[r2SCAN+rVV10] ZnGa8Al2 (Cmmm), Pb substituting for Al, 1 in 6 (remark: doubtful: it includes the strain energy of another functional's geometry): substitution energy E_sub = -0.3 eV